Simulation summary

tetragonal O₄TiW (P4̄2₁m)
functional: DFT (PBE)
N(E) within ~0.4 eV of EF: 0.507 states/eV per atom

trigonal CoCuPt (P3m1)
functional: rSCAN
N(E) within ~0.4 eV of EF: 0.790 states/eV per atom
spin polarization P close to the Fermi level: -60.19 %
largest local spin magnetic moment μ_spin: 2.026 Bohr magnetons

tetragonal Ni₃S₄ (trinickel tetrasulfide) (I4₁/amd), Ga on the Ni site (GaNi) (6-fold site), 1 in 12
functional: DFT (PBEsol)
N(E) within ~0.4 eV of EF: 0.560 states/eV per atom

cubic AgP₄TiZn₃ (P4̄3m), neutral missing Ti atom (VTi), 36-atom cell
functional: DFT (r2SCAN)
N(E) within ~0.4 eV of EF: 0.498 states/eV per atom

hexagonal AlCHfNb (P6̄m2), Zr on the Nb site (ZrNb) (site 1 of 2), 8.33% Zr
functional: DFT (r2SCAN)
N(E) within ~0.4 eV of EF: 0.297 states/eV per atom

Mo2Si3C5 (Imm2)
functional: DFT (PBEsol)
N(E) within ~0.4 eV of EF: 0.407 states/eV per atom

Al (aluminum)
functional: DFT (r2SCAN)
N(E) within ~0.4 eV of EF: 0.376 states/eV per atom

trigonal MoN₂W (P3m1), Ti on the Mo site (TiMo), 1 in 9
functional: DFT (PBE)
N(E) within ~0.4 eV of EF: 0.652 states/eV per atom

NbWTe4 (P-6m2), Bi substituting for Te (next to 3 Nb), 1 in 16
functional: rev-vdW-DF2
N(E) within ~0.4 eV of EF: 0.469 states/eV per atom

tetragonal Ga₂In₃ (I4/mmm), Sn on the In site (SnIn) (12-fold site), 1 in 15
functional: DFT (PBE)
remark: doubtful
N(E) within ~0.4 eV of EF: 0.412 states/eV per atom

HfZr3N4 (P-3m1), Ti substituting for Zr (site 1 of 3), 16.7% Ti
functional: DFT (PBEsol)
N(E) within ~0.4 eV of EF: 0.274 states/eV per atom

hexagonal Al₃C₃In (P6̄m2)
functional: RPBE+D3
N(E) within ~0.4 eV of EF: 0.256 states/eV per atom